Computed values

When CHC adsorbed on the Ru(0001) surface is calculated with rev-vdW-DF2, the d(C_ads–Ru_surf), shortest is 1.98 Å, the length of the C–C bond in the adsorbed state is 1.40 Å and the r(C–H) within the adsorbate is 1.09 Å.